Calculated properties

According to LAK on r2SCAN geometries, MgZnO2 (Pmc21) with W on 12.5% of the Zn sites (2.6×10²¹ cm⁻³) (ordered alloy, periodic array of neutral dopants, at the undoped r2SCAN lattice, site symmetry m, no spin-orbit coupling) (remark: not checked against measurements; the host is distorted throughout the cell; another form is close in energy, and other methods may prefer it; the valence band edge is ill-defined) has a first moment of the lowest minority-spin W d conduction-band level above the VBM of 5.31 eV, a bottom edge of the lowest W d level (minority spin) in the CB relative to the VBM of 4.68 eV, a maximum energy of the lowest minority-spin W d-like conduction-band resonance above E_VBM of 6.14 eV, an occupation of the lowest minority-spin W d level in the conduction band of 0.0 % and a PDOS weight on W of the lowest minority-spin W-d conduction-band level of 61 %.